[HSE] pyrochlore lanthanum stannate, temperature: 300: lattice thermal conductivity along c at 300 K by the Boltzmann equation in HSE06 = 6.45 W/(m K)